hybrid DFT (HSE06) predicts that a polar-face SiO2/4H-SiC structure with one Si atom near the interface replaced by N (0.6 Å into the 4H-SiC from interface 2, the C face, (000-1), of 4H-SiC against SiO2, at a site bonded to 4 C) (remark: one site in one model; includes a wider rearrangement of the stack; this method missed its lab check) has an E(0/-1) − EV, with EV of amorphous SiO2 of 4.91 eV and a thermodynamic transition level (0/-1), energy below the conduction band minimum of amorphous SiO2 of 2.56 eV.